Computed values

Within r2SCAN+SOC, Ta4WMo3 (Pmmm) is found to have a density of states within about 0.4 eV of the Fermi energy of 0.769 states/eV per atom.

BaCu$_2$Mg (R$\bar{3}$m) was studied in r2SCAN+rVV10, where its density of states within about 0.4 eV of the Fermi energy equals 0.510 states/eV per atom.

Within HISS, Ag$_{17}$Al$_4$PdZn$_2$ (I4mm) is found to have a density of states within about 0.4 eV of the Fermi energy of 0.251 states/eV per atom.

Within r2SCAN+SOC, AsHfRh (Pnma) is found to have a density of states within about 0.4 eV of the Fermi energy of 0.222 states/eV per atom.